First-principles data

When the (010) Hg2Zn3S4Se surface (space group #44) (5.9 Å film) is calculated with SCAN, the conduction band minimum below the vacuum level is 4.16 eV.